Computed values

- aqueous half-reaction [VO2Cl(H2O)3] + e⁻ ⇌ [VOCl(OH)2(H2O)]⁻ + H2O: r²SCAN-D4/SMD//B3LYP-D4 with no outer waters and a literature proton hydration energy (remark: the same calculation in ωB97M-V/SMD missed its lab check; the method's mean absolute error on like measurements is 0.26 V) standard potential E° vs. SHE 0.27 V
- aqueous half-reaction [RuO(H2O)5]²⁺ + H⁺ + e⁻ ⇌ [Ru(OH)(H2O)5]²⁺: ωB97M-V/C-PCM//B3LYP-D4 with no outer waters (remark: the same calculation in ωB97M-V/SMD missed its lab check) standard potential E° vs. SHE 1.37 V
- the aqueous half-reaction [RuF(OH)3(H2O)2] + e⁻ ⇌ [RuF(OH)3(H2O)2]⁻: ωB97M-V/C-PCM//B3LYP-D4 with no outer waters and a literature proton hydration energy (remark: the same calculation in ωB97M-V/SMD missed its lab check) standard potential E° vs. SHE 0.05 V
- aqueous [RuF3(H2O)3]⁺/[RuF3(H2O)3] redox couple: r²SCAN-D4/SMD//B3LYP-D4 with no outer waters and a literature proton hydration energy (remark: the same calculation in ωB97M-V/SMD missed its lab check; the method's mean absolute error on like measurements is 0.26 V) standard potential E° vs. SHE 0.54 V
- the aqueous half-reaction [As(HPO4)(OH)4]⁻ + 2 H⁺ + 2 e⁻ ⇌ [As(HPO4)(OH)2]⁻ + 2 H2O, ligand, in any protonation state: phosphate: PBE0-D3(BJ)/SMD//B3LYP-D4 with 12 explicit outer waters (remark: the method's mean absolute error on like measurements is 0.19 V) standard potential E° vs. SHE 0.64 V
- aqueous half-reaction [Sn(OH)2(H2O)4]²⁺ + 2 e⁻ ⇌ [Sn(OH)2(H2O)] + 3 H2O: r²SCAN-D4/SMD//B3LYP-D4 with 12 explicit outer waters (remark: the method's mean absolute error on like measurements is 0.30 V) standard potential E° vs. SHE -0.06 V
- aqueous half-reaction [CrO2F2] + 2 H2O + 3 H⁺ + 3 e⁻ ⇌ [CrF2(OH)(H2O)3]: ωB97M-V/C-PCM//B3LYP-D4 with no outer waters (remark: the same calculation in ωB97M-V/SMD missed its lab check) standard potential E° vs. SHE 1.69 V
- aqueous half-reaction [Ru(OH)4(H2O)2] + H⁺ + e⁻ ⇌ [Ru(OH)3(H2O)3]: PBE0-D3(BJ)/SMD//B3LYP-D4 with no outer waters (remark: the same calculation in ωB97M-V/SMD missed its lab check; the method's mean absolute error on like measurements is 0.38 V) standard potential E° vs. SHE 0.47 V
- aqueous half-reaction [MoO3F(OH)]²⁻ + H2O + H⁺ + e⁻ ⇌ [MoOF(OH)4]²⁻: ωB97M-V/SMD//B3LYP-D4 with no outer waters (remark: this method missed its lab check; the method's mean absolute error on like measurements is 0.49 V) standard potential E° vs. SHE -0.15 V
- aqueous [VOCl2(H2O)3]⁺/[VOCl2(H2O)3] redox couple: r²SCAN-D4/SMD//B3LYP-D4 with 12 explicit outer waters (remark: the method's mean absolute error on like measurements is 0.30 V) standard potential E° vs. SHE 1.07 V
- aqueous half-reaction [MoO2Cl(OH)(H2O)2] + H⁺ + e⁻ ⇌ [MoOCl(OH)2(H2O)2]: PBE0-D3(BJ)/SMD//B3LYP-D4 with no outer waters (remark: the same calculation in ωB97M-V/SMD missed its lab check; the method's mean absolute error on like measurements is 0.38 V) standard potential E° vs. SHE 0.30 V
- aqueous half-reaction [Pt(OH)6]²⁻ + 2 H⁺ + 2 e⁻ ⇌ [Pt(OH)4]²⁻ + 2 H2O: PBE0-D3(BJ)/SMD//B3LYP-D4 with no outer waters (remark: the same calculation in ωB97M-V/SMD missed its lab check; the method's mean absolute error on like measurements is 0.38 V) standard potential E° vs. SHE 0.80 V
- the aqueous half-reaction [CrCl2(H2O)4]⁺ + e⁻ ⇌ [CrCl2(H2O)3] + H2O: PBE0-D3(BJ)/SMD//B3LYP-D4 with no outer waters and a literature proton hydration energy (remark: the same calculation in ωB97M-V/SMD missed its lab check; the method's mean absolute error on like measurements is 0.38 V) standard potential E° vs. SHE 0.00 V
- the aqueous half-reaction [VOF4(H2O)]⁻ + e⁻ ⇌ [VOF4(H2O)]²⁻: PBE0-D3(BJ)/SMD//B3LYP-D4 with 12 explicit outer waters (remark: the method's mean absolute error on like measurements is 0.19 V) standard potential E° vs. SHE 1.02 V
- half-reaction [Fe(OH)2(H2O)4]⁺(aq) + H⁺(aq) + e⁻ → [Fe(OH)(H2O)5]⁺(aq): r²SCAN-D4/SMD//B3LYP-D4 with no outer waters (remark: the same calculation in ωB97M-V/SMD missed its lab check; the method's mean absolute error on like measurements is 0.26 V) standard potential E° vs. SHE 0.28 V
- the aqueous half-reaction [Cu(C4H13N3)(H2O)2]²⁺ + e⁻ ⇌ [Cu(C4H13N3)(H2O)]⁺ + H2O, ligand, in any protonation state: diethylenetriamine: PBE0-D3(BJ)/SMD//B3LYP-D4 with 12 explicit outer waters (remark: the method's mean absolute error on like measurements is 0.19 V) standard potential E° vs. SHE -0.46 V
- the aqueous half-reaction [MoO3F2(H2O)]²⁻ + e⁻ ⇌ [MoO2F2(OH)2]³⁻: r²SCAN-D4/SMD//B3LYP-D4 with 12 explicit outer waters (remark: the method's mean absolute error on like measurements is 0.30 V) standard potential E° vs. SHE -1.27 V
- aqueous half-reaction [MoOF3(OH)(H2O)] + H⁺ + e⁻ ⇌ [MoOF3(H2O)2]: ωB97M-V/SMD//B3LYP-D4 with no outer waters (remark: this method missed its lab check; the method's mean absolute error on like measurements is 0.49 V) standard potential E° vs. SHE 0.82 V
- aqueous half-reaction [Fe(OH)3(H2O)3] + H⁺ + e⁻ ⇌ [Fe(OH)2(H2O)4]: PBE0-D3(BJ)/SMD//B3LYP-D4 with 12 explicit outer waters (remark: the method's mean absolute error on like measurements is 0.19 V) standard potential E° vs. SHE 0.62 V
- aqueous half-reaction [Sn(OH)2(H2O)4]²⁺ + 2 H⁺ + 2 e⁻ ⇌ [Sn(H2O)5]²⁺ + H2O: DLPNO-CCSD(T)/CBS//B3LYP-D4 plus ωB97M-V/SMD solvation with no outer waters (remark: the same calculation in ωB97M-V/SMD missed its lab check; the method's mean absolute error on like measurements is 0.29 V) standard potential E° vs. SHE 0.44 V
- the aqueous half-reaction [Sn(OH)(H2O)5]³⁺ + 2 e⁻ ⇌ [Sn(OH)(H2O)3]⁺ + 2 H2O: r²SCAN-D4/SMD//B3LYP-D4 with 12 explicit outer waters (remark: the method's mean absolute error on like measurements is 0.30 V) standard potential E° vs. SHE 0.16 V
- aqueous half-reaction [RuF(OH)(H2O)4]²⁺ + e⁻ ⇌ [RuF(OH)(H2O)4]⁺: r²SCAN-D4/SMD//B3LYP-D4 with 12 explicit outer waters (remark: the method's mean absolute error on like measurements is 0.30 V) standard potential E° vs. SHE 0.57 V
- aqueous [Mo(OH)3(H2O)3]⁺/[Mo(OH)3(H2O)3] redox couple: PBE0-D3(BJ)/SMD//B3LYP-D4 with 12 explicit outer waters (remark: the method's mean absolute error on like measurements is 0.19 V) standard potential E° vs. SHE -0.42 V
- aqueous half-reaction [CeO(H2O)6]²⁺ + 2 H2O + H⁺ + e⁻ ⇌ [Ce(OH)(H2O)8]²⁺: ωB97M-V/SMD//B3LYP-D4 with 12 explicit outer waters (remark: the method's mean absolute error on like measurements is 0.19 V) standard potential E° vs. SHE 1.60 V